First-principles data

r²SCAN gives NiIr<sub>2</sub>Sn<sub>3</sub> intermetallic (Cmmm, orthorhombic) a V/N of 19.0 A^3/atom.